DFT results

formula & space group & case & functional & mean electron effective mass [m_e] & experiment \\
\hline
HgSe & P3221 & +2.4% uniaxial strain along [1-100] & DFT-LDA & 0.81 & unstrained HgSe (F-43m): electron mass = 0.03 m_e (density-of-states) \\
CaSe & Pm3̄m & - & GGA-PBEsol & 0.45 & - \\
CsKGe₂As₂ & P3m1 & - & MVS & 0.46 & - \\
fcc Ar & Fm-3m & at 2 GPa & HSE06+D3 & 0.51 & Ar (solid, Fm-3m) at ambient pressure: electron mass = 0.45 m_e (from Wannier series of CH3I impurity, impurity exciton spectra) \\
C₁₀H₄F₂O₂S & Pnma & pressurized to 3 GPa & HSE06+D3 & 2.07 & - \\
Ca₄P₂HBr & R3̄m & - & r²SCAN & 0.63 & - \\
Bi₂InGaC₂O₂ & P3m1 & in the Y₂InGaC₂O₂ lattice & GGA-PBEsol & 0.23 & - \\
GaAl₂N₃ & Amm2 & - & r²SCAN & 0.27 & - \\